Calculated properties

formula  case  functional  remark  electrostatic potential step at 2 V/nm [mV]
a parallel bilayer of WS2 on MoS2 in AbA BcB stacking  sites lettered from the bottom, anions in capitals, strained to a common lattice, in an applied vertical field D/ε0, positive upward, atoms held fixed, steps are vacuum above minus below, without the applied field's own drop  rev-vdW-DF2  not checked against measurements  2056.3